Calculated properties

tetragonal Hf2MnFeIr2Al2 (P-4m2, No. 115), indium on the iridium site (site 1 of 2), sublattice concentration 1/8 by r2SCAN (remark: doubtful) => substitution energy 3.18 eV
orthorhombic Ca3SiO (Imma, No. 74), phosphorus on the silicon site, sublattice concentration 1/8 by HSE06 (remark: doubtful) => substitution energy -0.69 eV
post-titanite CaGe2O5, silicon on the oxygen site (site 3 of 4), sublattice concentration 1/20 by SevenNet-l3i5 (machine-learned potential) => substitution energy 3.69 eV
trigonal Zr8Al4CN3 (P-3m1, No. 164), lead on the aluminum site (site 2 of 2), sublattice concentration 1/12 by rev-vdW-DF2 (remark: doubtful: it includes the strain energy of another functional's geometry) => substitution energy 0.54 eV
rhombohedral LiLa2FeO6 (R-3, No. 148), silver on the lithium site, sublattice concentration 1/4 by r2SCAN (remark: not the ground state) => substitution energy 4.55 eV
A15 Ti3Ir, molybdenum on the iridium site, sublattice concentration 1/8 by r2SCAN => substitution energy 2.83 eV
chalcopyrite zinc germanium diarsenide (I-42d, No. 122), platinum on the germanium site, sublattice concentration 1/8 by HSE06 (remark: doubtful: it includes the strain energy of another functional's geometry) => substitution energy 1.21 eV
hexagonal MgCo6P4 (P-6m2, No. 187), arsenic on the phosphorus site (9-fold site), sublattice concentration 1/12 by HSE06 (remark: doubtful: the cell isn't fully relaxed) => substitution energy 1.46 eV
CaPd3Si2 (Imm2), Al substituting for Si (site 2 of 2), 1 in 12 by HSE06 => substitution energy -0.61 eV
wurtzite-stannite CZGeS (Pmn21, No. 31), phosphorus on the sulfur site (site 1 of 3), sublattice concentration 1/16 by HSE06 (remark: doubtful: it includes the strain energy of another functional's geometry) => substitution energy 1.76 eV
Mg2La3In (C2/m), Sn substituting for In, 1 in 4 by r2SCAN+SOC (remark: doubtful: it includes the strain energy of another functional's geometry) => substitution energy -0.53 eV
tetragonal Ba2MgAu3Ge4 (P-4m2, No. 115), gallium on the germanium site (site 1 of 3), sublattice concentration 1/16 by HSE06 => substitution energy -0.33 eV
SnSi3CGe3 (Amm2), Bi substituting for Si (4-fold site), 1 in 12 by MS-PBEl (remark: doubtful: it includes the strain energy of another functional's geometry) => substitution energy -0.33 eV
Sc5Se4S (I4/m), Cl substituting for Se, 1 in 12 by HSE06 => substitution energy 1.37 eV
triclinic MgGaAlSe2Te2 (P1, No. 1), bromine on the selenium site (site 1 of 2), sublattice concentration 1/10 by HSE06 => substitution energy 1.05 eV
rhombohedral NpB2C (R-3m, No. 166), sulfur on the boron site, sublattice concentration 1/12 by SevenNet-l3i5 (machine-learned potential) => substitution energy 1.04 eV
stannite Ag2CdSnS4, bismuth on the sulfur site, sublattice concentration 1/16 by PBEsol => substitution energy 1.71 eV
rhombohedral BaMg2Ag4Zn (R-3m, No. 166), lithium on the silver site (13-fold site), sublattice concentration 1/16 by HSE06 => substitution energy -0.02 eV
Y3Rh2NiIn3 (P31m), Lu substituting for Y, 1 in 9 by rev-vdW-DF2 (remark: doubtful: it includes the strain energy of another functional's geometry) => substitution energy 0.12 eV
monoclinic In3Ga3Al2As8 (Cm, No. 8), erbium on the aluminum site (site 1 of 2), sublattice concentration 1/6 by SevenNet-0 (machine-learned potential) => substitution energy -0.79 eV
tetragonal strontium hafnium oxide, gold on the hafnium site, sublattice concentration 1/8 by LDA (remark: doubtful: it includes the strain energy of another functional's geometry) => substitution energy 11.85 eV
IrSn2 (Fm-3m), Bi substituting for Sn, 1 in 16 by AM05 (remark: doubtful: it includes the strain energy of another functional's geometry) => substitution energy 0.58 eV
monoclinic Zr5C4N (C2/m, No. 12), silicon on the carbon site (site 2 of 2), sublattice concentration 1/12 by HSE06 => substitution energy 2.78 eV
tetragonal TiPd2 (I4/mmm, No. 139), tin on the titanium site, sublattice concentration 1/9 by r2SCAN+SOC => substitution energy 0.47 eV
chalcopyrite ZnSiAs2 (I-42d), Hg substituting for Zn, 1 in 16 by PBEsol => substitution energy 0.78 eV
stibnite Sb2S3 (Pnma), Be substituting for Sb (5-fold site), 1 in 16 by r2SCAN+rVV10 => substitution energy 0.11 eV
tetragonal YNiAl5 (P4/mmm, No. 123), scandium on the yttrium site, sublattice concentration 1/4 by r2SCAN+SOC => substitution energy -0.11 eV
tetragonal Mg5RhCu4 (P4/mmm, No. 123), aluminum on the magnesium site (site 2 of 3), sublattice concentration 1/20 by SevenNet-l3i5 (machine-learned potential) => substitution energy -0.51 eV
SnZnS2, indium on the zinc site in a sheet, sublattice concentration 1/8 by GAM (remark: doubtful: it includes the strain energy of another functional's geometry) => substitution energy 0.97 eV
trigonal In3Ga5Sb8 (P3m1, No. 156), cadmium on the gallium site (site 1 of 5), sublattice concentration 1/15 by r2SCAN+rVV10 => substitution energy 0.35 eV
A15 Mo3Ge (Pm-3n), In substituting for Mo, 1 in 24 by HSE06 (remark: doubtful: it includes the strain energy of another functional's geometry) => substitution energy 2.99 eV
rhombohedral Hf2Ti3Rh (R-3m, No. 166), cobalt on the rhodium site, sublattice concentration 1/4 by PBEsol => substitution energy 0.96 eV